Calculated properties

MoW₂Sc(112̄1) surface in No. 156 / r2SCAN / surface energy 2.75 J/m2
BeCu₄Si₂S₇(111) surface in No. 9 / r2SCAN (remark: may be polar) / surface energy 0.52 J/m2
Rh₄Mg₉Ca₂(112) surface in No. 139 / r2SCAN / surface energy 1.00 J/m2
GaK₃Sb₂(010) surface in No. 72 / r2SCAN+rVV10 / surface energy 0.23 J/m2
AlCu₁₇P₉(301) surface in No. 119 / r2SCAN / surface energy 0.75 J/m2
Ca12Hf5GeO24 in P-1, (010) surface / r2SCAN / surface energy 1.13 J/m2
Ge3Te2O12 in P21/c, (101) surface / r2SCAN / surface energy 1.17 J/m2
Re₂NbTa(331) surface in No. 225 / PBEsol / surface energy 3.57 J/m2